Simulation summary

At the r2SCAN level, PtGaTaO6 in P42nm (at 300 kelvin) shows an a-axis lattice thermal conductivity of 14 W/(m K), a lattice thermal conductivity along [010] of 14 W/(m K) and a lattice thermal conductivity along the c axis of 15 W/(m K).
At the r2SCAN level, Cd2OS in Cm (at 300 kelvin) shows an a-axis lattice thermal conductivity of 3.6 W/(m K), a lattice thermal conductivity along [010] of 4.9 W/(m K) and a lattice thermal conductivity along the c axis of 3.8 W/(m K).
According to r2SCAN+U, NiPtGeO6 in P-31c (at 300 kelvin) (remark: metallic, and in good metals electrons carry most of the heat; the lattice part leaves out scattering by electrons, so may be too high) has a lattice thermal conductivity of 13 W/(m K), a lattice contribution to thermal conductivity in the isotopically pure limit of 13 W/(m K), a lattice thermal conductivity of a polycrystal with 100 nm grains of 7.1 W/(m K), a lattice thermal diffusivity αL of 4.2 mm²/s, an isochoric volumetric heat capacity of 2.97 MJ/(m³ K) and a heat-capacity-weighted relative anharmonic linewidth (% of phonon frequency) of 1.1.
At the r2SCAN level, CdZnSi2As4 in I-4 (at 600 kelvin) shows a lattice thermal conductivity of 4.9 W/(m K), a lattice contribution to thermal conductivity in the isotopically pure limit of 5.0 W/(m K), a lattice thermal conductivity of a polycrystal with 100 nm grains of 2.6 W/(m K), a lattice thermal diffusivity αL of 2.8 mm²/s, an isochoric volumetric heat capacity of 1.78 MJ/(m³ K) and a heat-capacity-weighted relative anharmonic linewidth (% of phonon frequency) of 1.6.
According to r2SCAN, Sr2HoSbO6 in P21/c (at 300 kelvin) has an a-axis lattice thermal conductivity of 3.4 W/(m K), a lattice thermal conductivity along [010] of 3.5 W/(m K) and a lattice thermal conductivity along the c axis of 3.5 W/(m K).
At the r2SCAN level, Li2SrSiO4 in P3121 (at 300 kelvin) shows a lattice thermal conductivity of 3.9 W/(m K), a lattice contribution to thermal conductivity in the isotopically pure limit of 3.9 W/(m K), a lattice thermal conductivity of a polycrystal with 100 nm grains of 2.9 W/(m K), a lattice thermal diffusivity αL of 1.5 mm²/s, an isochoric volumetric heat capacity of 2.57 MJ/(m³ K) and a heat-capacity-weighted relative anharmonic linewidth (% of phonon frequency) of 1.9.
According to r2SCAN, RuAsP in P2/m (at 300 K) has an a-axis lattice thermal conductivity of 28 W/(m K), a lattice thermal conductivity along [010] of 29 W/(m K) and a lattice thermal conductivity along the c axis of 28 W/(m K).
At the r2SCAN level, Gd7YO12 in I212121 (at 600 K) shows a lattice thermal conductivity of 4.6 W/(m K), a lattice contribution to thermal conductivity in the isotopically pure limit of 4.6 W/(m K), a lattice thermal conductivity of a polycrystal with 100 nm grains of 2.9 W/(m K), a lattice thermal diffusivity αL of 1.8 mm²/s, an isochoric volumetric heat capacity of 2.52 MJ/(m³ K) and a heat-capacity-weighted relative anharmonic linewidth (% of phonon frequency) of 3.5.